We ran r2SCAN+rVV10 on 1T-niobium disulphide and found that its magnitude of CQ(S) is 2.34 MHz and its position of the highest-frequency peak in the sulfur NQR spectrum is 1.17 MHz.
When Mg2TaPd3Sb3 [Cc] is calculated with r²SCAN, the average electron effective mass is 0.68 mₑ.
We ran r²SCAN on Fe5Co2 [I4/mmm] and found that its mean atomic volume is 11.5 Å^3/atom.
We ran r2SCAN+rVV10 on Rb2NbI4Br2 [C2/m] and found that its E above hull is 0.0 meV/atom, its cohesive energy (E_coh) is 3.17 eV per atom, its density is 4.57 g cm⁻³ and its formation energy E_f calculated with spin–orbit coupling (SOC) is -1.246 eV per atom.